DFT results

Calculations on the (100) surface of Na3Li4SrAg2Mg2Te8 [Pm] with r2SCAN yield a surface formation energy of 0.3 J m⁻².
With r2SCAN, we obtain for the triclinic K₁₅Ga₇Al₈O₂₇(NH)(OH)F₃(011̄) surface [P1] a surface formation energy of 0.9 J m⁻².